At the rev-vdW-DF2 level, SiH$_{2}$F* → SiH$_{2}$* + F* on the Si-terminated CoSi$_{2}$(111) surface (remark: this method missed its lab check) shows an activation energy (E$_{a}$) relative to the adsorbed reactant state of 0.39 eV.
At the RPBE//rev-vdW-DF2 level, the surface reaction CHCHO_ads → C$_{2}$H$_{2}$_ads + O_ads on single-crystal Rh(111) shows an activation energy (E$_{a}$) relative to the adsorbed reactant state of 1.41 eV.
At the optB88-vdW//rev-vdW-DF2 level, the surface reaction SiCl$_{3}$OC(CH$_{3}$)(CHC(CH$_{3}$)(O))(ads) → SiCl$_{2}$OC(CH$_{3}$)(CHC(CH$_{3}$)(O))(ads) + Cl(ads) on CsCl-type RuSi(110) with Ru/Si termination (remark: the same calculation in rev-vdW-DF2 missed its lab check; a lower, chelated state may have been missed) shows an activation energy (E$_{a}$) relative to the adsorbed reactant state of 0.79 eV.
At the RPBE//rev-vdW-DF2 level, the reaction SiH2N(CH3)2* → SiHN(CH3)2* + H* on Si-terminated ZrSi2(021) (axes c < a < b) shows an activation energy (E$_{a}$) relative to the adsorbed reactant state of 0.44 eV.